compound	space group	system	expt.	functional	remark	result
tetragonal AlZn2MgCa	No. 119	(100) surface, slab thickness = 6.3 Å	-	HSE	-	calculated band gap 0.0 eV
tetragonal CrLaCl2F4	No. 139	-	-	r²SCAN	-	formation energy -3.2 eV per atom
triclinic NbSe2Cl2	No. 2	-	-	GLLB-SC	-	mean electron effective mass 1.36 electron masses
triclinic V4SrO10	No. 2	Ni_{V} defect (site 3 of 4), 1/8 substitution	-	HSE	-	calculated gap between filled and empty levels 1.912 eV; net spin moment of the cell 5 μB; largest spin moment on one atom 1.737 μB
PbZr2C MAX phase	-	(11-20) surface, slab thickness = 5.1 Å	-	PET-MAD-S 1.6 (machine-learned potential)	-	surface energy 1.9 J/m²
Sr2Ta2O7	C2/m	Cl substituting for O (3-fold site), 1 in 21	-	HISS	doubtful: differences from other cells or methods may come from unequal k-meshes, smearings or other settings	largest spin moment on one atom 0.264 μB
In2Cu2Sn	C2/c	-	-	r²SCAN	-	lowest optical phonon at the zone centre (negative if imaginary) 35.21 cm⁻¹
monoclinic BaCs2I4	No. 12	-	BaCs2I4 (phase not stated): density 4.5 g/cm³ (Eu-doped)	r²SCAN	-	lattice constant a 15.37 Å; lattice constant b 5.150 Å; lattice constant c 10.52 Å; density 4.047 g/cm³; mean distance to the nearest neighbour 3.578 Å; β of the conventional cell 116.2 °